First-principles data

According to r²SCAN+U and HSE06, MoO$_5$P (Pnma, no. 62) has a static dielectric constant ε$_0$ of 8.2.
At the r²SCAN level, WNa$_5$O$_4$N (Cmc2$_1$, no. 36) shows a spontaneous electric polarisation (P$_s$) of 9.7 μC/cm², an upper-bound estimate of the polarization reversal barrier E$_b$ of 3.7 meV/atom, an upper bound to the double-well depth of the polar distortion of 3.7 meV/atom, an ideal polarisation reversal field (upper limit) of 7.0 MV/cm and an energy difference ΔE (non-polar reference minus polar structure) of 3.7 meV/atom.
According to r²SCAN, AlFeCo$_2$ (P4/mmm, no. 123) (remark: without LO-TO splitting) has a highest Γ-point phonon frequency of 362 cm^-1.
According to r²SCAN+U, SnMnNi$_2$O$_6$ (R3, no. 146) (at 300 K) has an a-axis lattice thermal conductivity of 16 W/mK, a κ$_{ph}$ ∥ b of 16 W/mK and a LTC along the c-axis of 19 W/mK.